Compound & Symmetry & Method & Remark & Total magnetic moment per atom [μB/atom] \\
\hline
Th2Tl & I4/mcm, tetragonal & PBEsol & - & 0.00 \\
Mg2Cd2Te3Se & C2, monoclinic & r2SCAN & - & 0.00 \\
BaPr2ZnS5 & I4/mcm & r2SCAN & 4f moments left out & 0.00 \\
Pd4AuB & C2/c, monoclinic & r2SCAN & - & 0.00 \\
Sr3Ca3Ru4O14 & P1, triclinic & r2SCAN & the magnetic order is undecided & 0.33 \\
Hf6Zr3N & Cmc21 & r2SCAN+rVV10 & - & 0.00 \\
Zn2AlPN4 & I-4, tetragonal & HSE06 & - & 0.00 \\
In3TeS3 & I-43m & r2SCAN & - & 0.00 \\
Sc5TlGa2 & I4/mcm, tetragonal & r2SCAN+rVV10 & the magnetic order is undecided & 0.17 \\
K2Te2O5 & P21/c & r2SCAN & - & 0.00 \\
Hg2NiTeO6 & R-3, rhombohedral & r2SCAN+U+rVV10 & - & 0.00 \\
ZrGe2 & Cmcm & HSE06 & - & 0.00 \\